DFT (PBEsol) gives TlInZr2O6 (Amm2) an a of 7.213 angstrom, a unit-cell edge length b of 6.102 angstrom, a cell length c of 9.048 angstrom, a ρ of 4.985 g/cm³, a mean nearest-neighbour (NN) spacing of 2.041 angstrom and a mean nearest-neighbour (NN) distance of zirconium for a coordination number of 4 of 1.973 angstrom.